Relaxed structures from a DFT study of the gas-phase protolysis Sc(MeCp)3 + HCOOH → Sc(HCOO)(MeCp)2 + MeCpH; MeCpH: 1-methylcyclopentadiene

They can include metastable forms and fragments. Learned potentials proposed many of the starting structures.

A free molecule (13 C, 15 H, 2 O and 1 Sc atoms, singlet), relaxed in ωB97X-D3(BJ):
31
pbc="F F F"
Sc -0.2 -0.058 0.014
C 0.954 1.012 -3.125
H 1.511 1.839 -2.659
H 1.62 0.14 -3.19
H 0.698 1.324 -4.151
C -0.289 0.69 -2.345
C -1.059 1.602 -1.581
H -0.809 2.65 -1.414
C -2.174 0.912 -1.04
H -2.949 1.343 -0.406
C -2.1 -0.436 -1.474
H -2.804 -1.229 -1.225
C -0.935 -0.574 -2.266
H -0.579 -1.494 -2.735
C 1.756 -0.226 2.928
H 2.599 -0.648 2.36
H 1.844 -0.588 3.966
H 1.859 0.868 2.939
C 0.441 -0.643 2.333
C 0.178 -1.855 1.647
H 0.921 -2.617 1.408
C -1.194 -1.884 1.288
H -1.699 -2.686 0.749
C -1.789 -0.687 1.758
H -2.834 -0.401 1.641
C -0.781 0.081 2.39
H -0.908 1.068 2.838
O 1.366 1.452 0.295
C 2.211 0.633 -0.164
H 3.275 0.938 -0.242
O 1.872 -0.526 -0.537

The reactants' complex (19 C, 23 H, 2 O and 1 Sc atoms, singlet), relaxed in ωB97X-D3(BJ):
45
pbc="F F F"
Sc -0.812 0.366 0.125
C 2.379 -2.706 -2.722
H 2.498 -3.752 -3.051
H 3.302 -2.433 -2.181
H 2.324 -2.077 -3.624
C 1.15 -2.534 -1.871
C 0.868 -3.252 -0.65
H 1.471 -4.067 -0.238
C -0.361 -2.812 -0.155
H -0.878 -3.221 0.715
C -0.852 -1.774 -1.01
H -1.922 -1.536 -1.096
C 0.098 -1.66 -2.097
H 0.019 -0.999 -2.961
C 0.496 3.549 -0.332
H 0.345 3.754 0.739
H 0.468 4.515 -0.862
H 1.502 3.124 -0.46
C -0.556 2.614 -0.863
C -0.399 1.675 -1.92
H 0.529 1.479 -2.458
C -1.633 1.018 -2.121
H -1.835 0.238 -2.854
C -2.559 1.526 -1.18
H -3.601 1.222 -1.074
C -1.897 2.525 -0.422
H -2.341 3.119 0.376
C 1.004 0.99 3.165
H 1.774 0.205 3.122
H 0.885 1.266 4.225
H 1.379 1.877 2.631
C -0.301 0.502 2.6
C -1.441 1.299 2.329
H -1.5 2.378 2.465
C -2.494 0.446 1.904
H -3.501 0.759 1.63
C -1.998 -0.876 1.883
H -2.554 -1.764 1.585
C -0.643 -0.839 2.305
H 0.028 -1.693 2.389
O 1.356 0.447 0.167
C 2.41 -0.099 0.465
H 3.292 0.502 0.752
O 2.64 -1.37 0.496
H 1.863 -1.93 0.134
